Simulation summary

| Crystal | Space group | Case | Method | Remark | Result |
|---|---|---|---|---|---|
| the reaction CCO* → CO* + C* on Rh(100) | - | - | rev-vdW-DF2 | not checked against measurements | ΔE of reaction with adsorbates at infinite separation -1.09 eV |
| Zn-site-doped ZnTe (F-43m) with 2.8×10²⁰ Li atoms per cm³ (1.56% of that sublattice) | - | periodically repeated neutral impurity, at the pure host's r2SCAN+rVV10 lattice constants, SOC not included | LAK on r2SCAN geometries | the same calculation in HSE06 missed its lab check | optical band gap widening 0.189 eV; hole optical mass 0.532 mₑ; Drude plasma frequency 0.849 eV |
| HfSiO4 | I41/amd, no. 141 | nearest-neighbor Al_Si–Ti_Hf pair, charge 0, spin 1/2, about Cs symmetry, nucleus: Ti with 8 O at 1.93 to 2.31 Å, part of the defect, 2.12 Å from the atom with the most spin | HSE | transition-metal guests' couplings missed their lab check | ⁴⁷Ti principal hyperfine coupling constant (smallest in magnitude) 2.71 MHz; ⁴⁷Ti hyperfine matrix eigenvalue with the second-largest absolute value 2.90 MHz; principal titanium-47 hyperfine parameter of greatest magnitude 3.09 MHz; core spin-polarisation contribution to the ⁴⁷Ti Fermi contact term -1.26 MHz |
| amorphous-phase Nb2O5 | - | one H2O molecule, most stable location in one simulation box, center-to-nearest-atom distance in undisturbed glass: 2.54 Å, shortest contact: H···O 1.55 Å | PBE0-D3(BJ) on r2SCAN+rVV10 geometries | not checked against measurements; a learned potential made the glass; for the intact gas, which may also react with the glass | E(host + dissolved gas) − E(host) − E(free gas) -1.37 eV |
| non-crystalline In-Zn oxide of metal composition In:Zn = 2:1 | - | O atom (neighbours Zn at 2.02 Å (which has 4 O), In at 2.15 Å (6 O), Zn at 2.16 Å (4 O), In at 2.26 Å (6 O); 3.03 Å from the defect) at interstitial H (charge -1; as H on metal; nearest metals Zn at 1.6 Å, Zn at 2.2 Å, Zn at 2.7 Å, In at 2.8 Å and Zn at 3.0 Å) | r2SCAN ΔSCF | not checked against measurements; a learned potential made the glass; usually not the lowest form at this charge; includes a lasting rearrangement of the glass; without the cell's charged background, about 0.2 eV higher per unit of positive charge | ΔBE(O 1s) relative to the O mean in the defect-free film -0.27 eV |
| WC | P-6m2, no. 187 | bound P–vacancy pair, with the vacancy on the W site,, 3 C and 1 W around the phosphorus atom | r²SCAN | - | d_min(P-C) 1.92 Å; d_min(P-W) 2.40 Å; off-center displacement of P from the vacancy at the nearest ideal W site 0.53 Å |
| MgO | Fm-3m, no. 225 | Fe_Mg, charge 0, spin 2, about C2h symmetry, nucleus: O with 5 Mg at 2.10 to 2.12 Å and 1 Fe at 2.12 Å, 2.12 Å from the atom with the most spin, mean of 2 alike | HSE | - | ¹⁷O A_iso -9.73 MHz; ¹⁷O dipolar hyperfine coupling T (A∥ = a_iso + 2T) -1.69 MHz; ¹⁷O nuclear quadrupole coupling e²Qq/h -0.79 MHz; asymmetry parameter η 0.25; N↑ − N↓ in the atom's Voronoi cell 0.058 electrons; net s-electron spin within the atom's projector augmented-wave sphere 0.005 electrons |
| clean GaN(10-10) slab | - | O atom (in C6O5W; bonded to C, and to Ga of the surface; O-C 1.27 Å, O-surface Ga 2.03 Å) of reacted W(CO)6 (split into C6O5W (on Ga and N) and O (on Ga)), at a coverage of 1.01/nm² | r2SCAN+rVV10 | other products may be lower | height along the surface normal, measured from the adsorbate-free slab's topmost heavy atom 1.5 Å |
| 3C-SiC | F-43m, no. 216 | Pt_Si, polytype 3C, defect charge 0, total spin 1, point group close to Cs | PBEsol on HSE06 geometries | the ground state is unsure | combined contribution of all carbon atoms to the net spin magnetisation 1.05 electrons; combined contribution of all platinum atoms to the net spin magnetisation 0.42 electrons; combined contribution of all silicon atoms to the net spin magnetisation 0.53 electrons |
| c-BAs | - | nearest-neighbor As_B–As_B pair, charge 0, atom: As with 5 As at 2.36 to 2.64 Å, part of the defect | HSE06 ΔSCF on r2SCAN geometries | such values missed their lab check; one k-point can split like atoms by about 0.3 eV | As 3d core-level shift relative to the perfect crystal -0.42 eV |
| hydroxylated m-HfO2(-111) termination (per nm²: 2.3 terminal OH, 2.3 μ-OH, 2.3 H2O) | - | F atom (bonded to Mo, and to Hf of the surface; accepting an H bond from O; F-Mo 2.01 Å, F-surface Hf 2.40 Å) of intact adsorbed MoF6, at a coverage of 0.76/nm² | PBEsol ΔSCF on r2SCAN+rVV10 geometries | its lab check passed, but had no case like this; a bond of the surface opens | F 1s BE (vs. E_vac of the adsorbate-free surface, one-point calibration to experiment) 690.02 eV |
| clean (001) surface of GaAs in the β2(2×4) structure | - | reaction Zn(C2H5)2(g) → ZnC2H5* + C2H5* (dissociative adsorption; ZnC2H5 goes to the As atom and C2H5 to the Ga atom) at a threefold atom at the trench's edge and the dimer atom that it bears (bare Ga and bare As), 2.55 nm² surface cell | r2SCAN+rVV10 | - | formed Zn-As bond length in the final state (FS) 2.34 Å; formed C-Ga bond length in the final state (FS) 1.98 Å |
| InGaZnO4 (amorphous, quench rate = 3 K/ps) | - | O atom (bonded to 1 In, 1 Ga and 1 Zn; 3.00 Å from the defect) at an O vacancy with one H 3.4 Å away (charge -1; as H on metal; the missing O was bonded to 2 Ga and 2 Zn; the metals nearest to the vacant site are Zn at 1.3 Å, Zn at 1.6 Å, Ga at 2.3 Å, In at 2.8 Å and Ga at 3.2 Å) | r²SCAN | such values missed their lab check; a learned potential made the glass; it may ionize in a larger cell; metals trap two of the electrons, and in HSE06 such forms are almost never as stable as charge +1 | electric quadrupole coupling constant C_Q of the O-17 nucleus 5.30 MHz; electric field gradient asymmetry parameter 0.69 |
| cleavage of SiH3CH3* into SiH2CH3* + H* on a tetragonal MoSi2(112) slab terminated by Si and pre-covered by 2.4 (CH3)3CN per nm² | - | surface cell area 1.65 nm² | rev-vdW-DF2 | this method missed its lab check on clean surfaces' barriers | activation energy (Ea) relative to the adsorbed reactant state 1.19 eV; reverse reaction barrier with respect to separately adsorbed products 1.81 eV; transition-state energy relative to the gas-phase reactant 0.89 eV |
| MgAl2O4 spinel | Fd-3m, no. 227 | P_Al | r2SCAN with HSE06 band edges | such peaks were too low in GaN | PL band maximum ħω_max for radiative capture of a VBM hole in charge state 0 2.42 eV |
| CuAl2 | I4/mcm, no. 140 | freestanding (101) thin film (t = 0.75 nm), 12 atomic planes, both surfaces ending in Al 0.34 Å above the adjacent Cu plane as cut, ordered F overlayer adsorbed on the upper surface at a coverage of 4.3 atoms nm⁻² | r²SCAN | - | DOS at EF per conductor atom 0.464 states/(eV atom) |
| amorphous oxide with a metal composition of In:Ga:Zn = 3:2:1 | - | O atom (bonded to 2 In and 1 Ga; 3.96 Å from the defect) at an O vacancy holding one H (charge -1; as H on metal; the missing O was bonded to 1 In, 2 Ga and 1 Zn; nearest metals Ga at 1.8 Å, In at 1.9 Å, Ga at 2.3 Å, Zn at 2.3 Å and Ga at 3.5 Å) | r²SCAN | not checked against measurements; a learned potential made the glass; metals trap two of the electrons, and in HSE06 such forms are almost never as stable as charge +1; without the cell's charged background, about 0.2 eV higher per unit of positive charge; with the core hole its sign may differ | O 1s binding energy shift without final-state effects, relative to the O average in the defect-free film -0.58 eV; defect-induced initial-state shift in the O 1s binding energy of the same atom 0.06 eV |
| subsurface interstitial O under the Si-terminated C49-TiSi2(021) surface | - | axes a < c < b, 1.2 O atoms/nm², most stable site up to 2.37 Å deep | rev-vdW-DF2 | the real surface would probably be partly covered by its own adatoms; metastable, as a structure with a displaced host atom lies lower | maximum host-atom displacement 0.79 Å; lattice distortion energy of the host 0.87 eV |
| alpha-cristobalite SiO2 (101) surface carrying 4.9 × 10¹⁴ single silanols/cm² | - | band of the Si-O stretch of OH bonded to Mg and Si (3 modes per cell) at the reacting site after the step Mg-O-H* + HfCl4 → Mg-O-HfCl3* + HCl (earlier: MgCp2 binds at O-H and loses Cp as CpH, then H2O replaces the grafted group's Cp with OH, releasing CpH), cell area 1.6 nm² | GGA-PBEsol | such values missed their lab check in r2SCAN+rVV10; the product may have lower forms | mean harmonic wavenumber weighted by IR intensity 881 cm-1 |
| clean Ir(111) | - | ordered monolayer of the carboxylic acid C5H10O2 (R-COOH → RCOO* + ½ H2, R = butyl), molecules packed at 5.24 per nm², 1 to a cell | rev-vdW-DF2 | this kind of calculation missed its lab check; such changes were mostly too negative | ΔWF upon coating -2.34 eV |
| a single Ni adatom on Fe(100) | - | - | transition-state theory on RPBE | the same calculation in r2SCAN+rVV10 missed its lab check on barriers; the prefactor is assumed, and may be tenfold off | per-path rate constant for adatom exchange with a surface atom at 25 °C 0.064 s⁻¹; per-path rate constant for adatom exchange with a surface atom at 100 °C 36 s⁻¹; per-path rate constant for adatom exchange with a surface atom at 250 °C 49000 s⁻¹; per-path rate constant for adatom exchange with a surface atom at 400 °C 2.7e+06 s⁻¹ |
| protolytic elimination of HF from ReF6 + H2O2 to form Re(OOH)F5 in the gas phase | - | - | ωB97M-V//ωB97X-D3(BJ) | this method missed its lab check on transition metals' reaction enthalpies; strong spin-orbit coupling is left out | ΔH_rxn at 298 K -18.2 kJ/mol; ΔG_rxn (100 °C, 1 bar) -13.9 kJ/mol; ΔG_rxn (200 °C, 1 bar) -12.7 kJ/mol; ΔG_rxn (300 °C, 1 bar) -11.6 kJ/mol; ΔG_rxn (400 °C, 1 bar) -10.6 kJ/mol |
| β-Si3N4(0001) with surface densities of 6.0 nm⁻² for NH2 and 6.0 nm⁻² for NH | - | band of the free N-H stretch of hydrogen-bonded NH2 bonded to Hf and Si (one mode per cell) at the reacting site after the step N-H* + HfBr4 → N-HfBr3* + HBr, cell area 1.5 nm² | r2SCAN+rVV10 | such values missed their lab check in r2SCAN+rVV10; the product may have lower forms | harmonic vibrational wavenumber ν̃ 3434 cm-1; harmonic frequency with H replaced by D 2513 cm-1 |
| single interstitial W atom in a-Al3O3N | - | q = 0, average of the lowest-energy sites of the cells | DD-PBE0 on r2SCAN geometries | not checked against measurements; a learned potential made the glass | solution energy (atomic W reference) -1.84 eV |
| reaction Ni(acac)2* → Ni(CH3C(O)CC(CH3)O)(acac)* + H* on Al/Ni-terminated NiAl(110) precovered with 4.9 C2H5 per nm² | - | 1.64 nm² cell, acac: acetylacetonate | rev-vdW-DF2 | this method missed its lab check on clean surfaces' barriers | activation energy (Ea) relative to the adsorbed reactant state 2.12 eV; transition-state energy relative to the gas-phase reactant 1.37 eV |
| vacant O site near the boundary between non-crystalline Y2O3 and non-crystalline SiO2 | - | d = 1.3 Å from interface 1 into a-SiO2, first shell 2 Si / 1 Y, EF = EV (a-Y2O3), μ ref. O2 molecule | r²SCAN | one site in one model; includes a wider rearrangement of the stack; not converged with the cell's size; not checked against measurements | E^f (q = +2) 2.84 eV; E^f (q = +1) 4.77 eV |
| gaseous HfO(OH) | - | name: hydroxooxohafnium | binary-encounter-Bethe (BEB) theory on G0W0 levels//ωB97X-D3(BJ) | not checked against measurements | peak electron-impact TICS 8.96 Å²; electron energy E_max at peak ionization cross section 76 eV |
| CoCl2* → CoCl* + Cl* on Co/Si-terminated CoSi(100) with 6.8 preadsorbed CH3 per nm² | - | surface cell area 1.17 nm² | harmonic transition-state theory on RPBE//rev-vdW-DF2 | the barrier may be too high, as the path starts above the reactants' lowest state; the layer rearranges into a higher form than its reference, and a lower one may exist | base-10 logarithm of the reaction probability per incident gas molecule at 300 °C, if not blocked by the layer -2.3 |
| solid Ni(C9H21Si2)2 (C9H21Si2 has SMILES C[Si](C)(C)C=C[CH-][Si](C)(C)C) | - | molecular crystal, space group P-1 | PBE0-D4//rev-vdW-DF2 | the same calculation in rev-vdW-DF2 missed its lab check on differences between like compounds | electronic sublimation energy (no vibrational corrections) 110.3 kJ/mol; molar sublimation enthalpy Δ_subH_m(298 K) 107.2 kJ/mol; D4 dispersion contribution to the static sublimation energy 131.7 kJ/mol |
| Hf0.5Zr0.5O2:Tm (6.25 cat%) in the monoclinic P21/c phase with compensating V_O on 1.56% of sites | - | fully relaxed, single Hf15Zr15Tm2O63 SQS | HSE | not checked against measurements | average high-frequency dielectric constant ε∞ 4.32 |
| cubic Y2O3 | - | nearest-neighbor Hf_Y–V_Y pair, charge -1, spin 1/2, on the Y site with 6 O at a mean 2.28 Å and the Y site with 6 O at a mean 2.28 Å, about C1 symmetry, nucleus: Y with 6 O at 2.11 to 2.40 Å, 2.4 Å from the atom with the most spin | HSE | this charge is never the stable one; the isotropic part lacks core polarization | smallest-magnitude principal component of A(⁸⁹Y) 3.91 MHz; intermediate-magnitude principal value of the ⁸⁹Y hyperfine tensor 5.76 MHz; ⁸⁹Y HFC principal value (largest in magnitude) 6.13 MHz |
| chlorinated alpha-Al2O3 (0001) with 5.1 terminal Cl per nm² plus 5.1 bridging OH per nm² | - | surface Cl atom (bonded to Al, and to Zr of the adsorbate; 0.1 Å below the adsorbate-free surface's top heavy atom) beside the adsorbed product of the step O-H* + Zr(NMe2)4 → O-Zr(NMe2)3* + HNMe2, at a coverage of 0.73/nm² | PBEsol ΔSCF on r2SCAN+rVV10 geometries | its lab check passed, but had no case like this; the product may have lower forms | Cl 2p3/2 BE (vs. E_vac of the adsorbate-free surface, one-point calibration to experiment) 206.69 eV |